With DFT (PBEsol), we obtain for CaBiO₂I (space group Cmcm, No. 63) a CBM effective mass of 0.61 m₀.
With HSE12s, we obtain for zirconium disilicide (space group P6₂22, No. 180) a DOS near EF (about ±0.2 eV) of 0.342 states/eV per atom.